Computed values

BaSrLaBiO6 in P-1, (1-12) surface, ending in 2 O over O
functional: r2SCAN
calculated E_gap at the surface: 1.81 eV

mullite-type Bi₂Al₄O₉, (100) surface plane, Bi-terminated, with AlO₂ beneath
functional: r2SCAN
calculated E_gap at the surface: 2.76 eV

La2MoO6 in I41/acd, (116) surface, ending in O over 2 O
functional: r2SCAN
calculated E_gap at the surface: 2.93 eV

Sb₂S₃ in No. 11, (011) surface plane, terminated by 2 Sb, with S beneath
functional: r²SCAN+rVV10
calculated E_gap at the surface: 1.07 eV

spinel ZnCr₂O₄, (110) surface plane, terminated by half a plane of O, with half a plane of Cr, half a plane of O and ZnCrO₂ beneath
functional: r²SCAN+U
calculated E_gap at the surface: 1.75 eV

CuBeGaSe₃ in No. 8, (010) surface plane, CuBeGaSe₃-terminated, with CuBeGaSe₃ beneath
functional: r2SCAN
calculated E_gap at the surface: 1.03 eV

LaScF₆ in No. 225, (100) surface plane, F-terminated, with LaScF₄ beneath
functional: r2SCAN
calculated E_gap at the surface: 6.20 eV

Ba₂YFe₃O₈ in No. 123, (103) surface plane, terminated by half a plane of O, with O and O beneath
functional: r²SCAN+U
calculated E_gap at the surface: 1.48 eV

Li₂La₂Ti₃O₁₀ in No. 139, (001) surface plane, terminated by half a plane of Li, with O beneath
functional: r2SCAN
calculated E_gap at the surface: 2.57 eV

TeO3 in Pnna, (100) surface, ending in 2 O over O
functional: r2SCAN
calculated E_gap at the surface: 1.62 eV

monoclinic ZnAs₂, (001) surface plane, terminated by 2 As, with ZnAs beneath
functional: r2SCAN
calculated E_gap at the surface: 0.22 eV

Ca₂(C₂O₄)Cl₂·2H₂O in No. 12, (021) surface plane, O₂Cl-terminated, with C beneath
functional: r2SCAN
calculated E_gap at the surface: 3.69 eV